Calculated properties

Calculations on monoclinic Ga2Zr6C in P21/c, #14 with r²SCAN yield a formation enthalpy of -0.5 eV per atom. With r2SCAN+U, we obtain for triclinic Rh15MnNi8O32 in P1, #1 a computed VBM–CBM gap of 0.8 eV. With r²SCAN, we obtain for the (103) surface of Ba2V2O5 in P4/mmm an E_surf of 0.7 J m⁻². Calculations on orthorhombic Ni3Gd2 in Cmce, #64 with a learned potential, on slabs that it relaxed and DFT didn't yield an area-weighted surface energy of the Wulff shape (MLIP-relaxed slabs, no DFT relaxation) of 1.59 J m⁻², an area fraction of the dominant facet family in the Wulff shape (MLIP-relaxed slabs, no DFT relaxation) of 28 %, an equilibrium crystal shape (ECS) flatness (slabs relaxed by ML potential, not DFT) of 1.086, a Wulff shape elongation (MLIP-relaxed slabs, no DFT relaxation) of 1.07 and a sphericity Ψ of the Wulff construction from slabs optimized with a machine-learned interatomic potential and not with DFT of 0.98.